First-principles data

formula & symmetry & system & theory & remark & result & experiment \\
\hline
AuCu3-type ScIn$_3$(1 1 1) slab & - & 12.9 Å film & revPBE & - & DOS near E$_F$ (about ±0.2 eV) 0.545 states/eV per atom & - \\
antifluorite Na2S & Fm-3m & neutral S interstitial, 48-atom cell, S-rich & PBE & doubtful: it includes the strain energy of another functional's geometry & E$_{form}$ 1.17 eV & - \\
TiSiN$_2$O & Cm & - & PBE+U & - & electron band mass 2.01 m₀ & - \\
Li$_2$TaNbO$_6$ & R3 & - & PBEsol & - & calculated widest gap in the density of states around E$_F$ 3.511 eV; calculated HOMO-LUMO gap 3.511 eV & - \\
thallium tetrafluoroaluminate & I4/mcm & F-site O (1-fold site), 1 in 16 & PBE & doubtful & total magnetization of the cell 1 Bohr magnetons & - \\
In$_2$AlAs$_3$ & P3m1 & - & PBEsol & - & formation enthalpy -0.25 eV per atom & - \\
AlBAs$_2$(11$\bar{2}$0) slab & R3m & 9.3 Å film & PBE & - & EA 4.48 eV & - \\
gallium-I(0 0 1) slab & - & 9.3 Å film & PBE & - & work function 4.10 eV & Ga (Cmce): work function = 4.16 eV (mean of literature values, surface cleanliness less certain) \\
TaNbN$_2$(11$\bar{2}$0) slab & P$\bar{6}$m2 & 6.0 Å film & PBE & - & surface energy γ 2.45 J m-2 & - \\
SnGeSSe3 & P3m1 & - & HSE06 & - & calculated widest gap in the density of states around E$_F$ 0.771 eV; calculated HOMO-LUMO gap 0.771 eV & - \\
CoPd & Pmmn & (100) surface, 7.9 Å film & PBEsol & - & work function 4.60 eV & - \\
WSSe & P3m1 & neutral S self-interstitial, 36-atom cell, from the pure elements & vdW-DF-cx & doubtful: it includes the strain energy of another functional's geometry & E$_{form}$ 1.03 eV & - \\
MnB2 & P6/mmm & neutral Mn vacancy, 24-atom cell, B-rich & PBE & doubtful: it includes the strain energy of another functional's geometry & E$_{form}$ 0.35 eV & - \\
W$_2$Nb$_2$AsP$_3$ & Fmm2 & neutral antisite W on the Nb sublattice, 24-atom cell & PBEsol & - & DOS near E$_F$ (about ±0.4 eV) 0.413 states/eV per atom & - \\
MnAsO3 & R3m & - & LDA & - & DOS near E$_F$ (about ±0.4 eV) 0.215 states/eV per atom; spin polarization near the Fermi level 27.33 %; maximum site-projected spin moment 3.526 Bohr magnetons & - \\
niobium digermanide & P3$_2$12 & - & MS2 & - & DOS near E$_F$ (about ±0.4 eV) 0.347 states/eV per atom & - \\